Calculated properties

Within LAK on r2SCAN geometries, an O atom (bonded to 2 In and 1 Zn; 3.21 Å from the defect) at an O vacancy holding one H (charge -1; as H on metal; the missing O was bonded to 1 In, 1 Ga and 2 Zn; nearest metals In at 1.7 Å, In at 2.1 Å, Zn at 2.2 Å, Ga at 2.7 Å and Zn at 3.2 Å) in non-crystalline In–Ga–Zn oxide with [In]:[Ga]:[Zn] = 1:1:2 (remark: such values missed their lab check; a learned potential made the glass; metals trap two of the electrons, and in HSE06 such forms are almost never as stable as charge +1; includes a lasting rearrangement of the glass; the sign means little, as η is near 1) is found to have a quadrupole coupling C_Q of ¹⁷O of 1.93 MHz. Ti(OMe)4 adsorbed on bare Rh(111) (coverage 1.01 per nm², intact) was studied in vdW-DF2 (remark: the same calculation in r2SCAN+rVV10 missed its lab check; counts from the monomer, though the vapour can be largely dimers), where its adsorption energy (negative if bound) equals -1.17 eV. Within ωB97X-D3(BJ), the gas-phase ligand exchange ZnCl2 + Si2H6 → ZnHCl + SiH3SiH2Cl is found to have a Zn-H distance (new bond in the first product) of 1.52 Å, a Zn-H Mayer bond order (new bond in the first product) of 0.96, a Hirshfeld charge on the Zn in the first product of 0.45 e, a Si-Cl distance (new bond in the second product) of 2.06 Å, a Si-Cl Mayer bond order (new bond in the second product) of 1.11 and a Hirshfeld charge on the Si at the reaction site in the second product of 0.25 e. Within r2SCAN+rVV10, a freestanding (101)-oriented tetragonal HfO2 (P42/nmc) thin film with a thickness of 5 cation layers (indexed on a 3.6 × 3.6 × 5.2 Å cell, bare) (remark: not checked against measurements; it may have no barrier to the lower form; only metastable) is found to have a surface stress along the cell's 7.13 Å edge (positive if tensile) of 6.13 N/m, a surface stress perpendicular to the cell's 7.13 Å edge (positive if tensile) of 5.30 N/m and a magnitude of the shear surface stress along the cell's 7.13 Å edge of 0.01 N/m. The reaction RuCpEt(CO)2 → C9H9O2Ru* + H* (by C-H scission; RuCpEt(CO)2 = dicarbonyl(cyclopentadienyl)(ethyl)ruthenium) at a full inhibitor layer of acetic acid (bound by AcOH → C2H3O2* + ½ H2; 7.6 per nm²), less one molecule per cell, on bare Ru(0001) (1.57 nm² cell, gas at 10 Pa) was studied in transition-state theory on optB88-vdW//r2SCAN+rVV10 (remark: not checked against measurements; a product has no bond to the surface, and might desorb; other bonds change too; with estimated vibrations), where its log10 of the reverse rate constant in s⁻¹ (250 °C) equals 10.3. TaHF4 adsorbed on the (110) facet of Al3Ta with Al as the terminating layer was studied in rev-vdW-DF2, where its net Bader charge on the adsorbate equals -2.24 e, its work function change on adsorption (one adsorbate per 1.4 nm²) equals 0.28 eV and its highest harmonic wavenumber of the adsorbate equals 1400 cm-1. the aqueous conversion of [Ga(C3H5NO2S)(H2O)3]⁺ (octahedral, singlet, ligand bound by 1 amine N, 1 carboxyl O and 1 thiol S) to [Ga(C3H6NO2S)(OH)(H2O)2]⁺ (trigonal bipyramidal, singlet, ligand bound by 1 carboxyl O and 1 thiol S, protonated at amine N) (balanced by liquid water; ligand, in any protonation state: L-cysteinate) was studied in LC-ωPBE-D3(BJ)/SMD//B3LYP-D4 with no outer waters (remark: not checked against measurements), where its standard Gibbs energy change at 25 °C equals 8.4 kJ/mol. A Mo(i) center in trigonal Te (in the growth that favours it most, with chemical potentials relative to the elements of -0.92 eV for Mo) was studied in r2SCAN+rVV10 with HSE06 band edges (remark: an unsure finite-size correction; a lower state may be missing; not checked against measurements), where its formation energy with Fermi level at valence band top (charge -3) equals 4.88 eV, its formation energy with Fermi level at valence band top (charge -4) equals 5.82 eV and its formation energy with Fermi level in mid gap equals 2.75 eV. Within BEEF-vdW on rev-vdW-DF2 geometries, an ordered monolayer of the carboxylic acid C5H10O2 (R-COOH → RCOO* + ½ H2, R = butyl) on bare Cu(100) (remark: this kind of calculation missed its lab check) is found to have a packing density with the lowest energy per molecule (out of 3.94, 4.51 and 5.26) of 4.51 molecules/nm². Within r2SCAN ΔSCF on r2SCAN+rVV10 geometries, a C atom (in a molecule with no bond to the surface; bonded to H, N and C; one of 2 alike) of intact adsorbed pyridine on α-cristobalite SiO2(101) with OSiMe3 and OH coverages of 2.4 and 2.4 nm⁻² (coverage 0.61 per nm²) (remark: not checked against measurements; one of several forms of this termination) is found to have a core-level C 1s binding-energy shift (relative to C bonded to H, N and C in gaseous pyridine) of -0.42 eV, an initial-state part of the C 1s shift (relative to C bonded to H, N and C in gaseous pyridine) of 0.52 eV and a final-state (screening) part of the C 1s shift (relative to C bonded to H, N and C in gaseous pyridine) of -0.94 eV. Within r2SCAN+rVV10 with HSE06 band edges, a Ru(Mo) center in rhombohedral MoS2 (remark: less sure for a partly filled d or f shell) is found to have a transition level above valence band (+1/0) of 0.53 eV and a transition level below conduction band (+1/0) of 0.90 eV. The reaction Si-H* + Hacac → Si-acac* + H2 (Hacac = acetylacetone (enol)) on Si(100)-(2×1) with two H per dimer, one on each dimer atom (1.18 nm² cell, gas at 10 Pa) was studied in transition-state theory on ωB97M-V//r2SCAN+rVV10 (remark: r2SCAN+rVV10 missed its lab check on sticking probabilities; a higher saddle may lie on the way), where its log10 of the net rate per site in s⁻¹, ignoring competing reactions (150 °C) equals -13.0, its log10 of the net rate per site in s⁻¹, ignoring competing reactions (250 °C) equals -10.6, its log10 of the net rate per site in s⁻¹, ignoring competing reactions (350 °C) equals -9.0 and its log10 of the net rate per site in s⁻¹, ignoring competing reactions (450 °C) equals -7.8.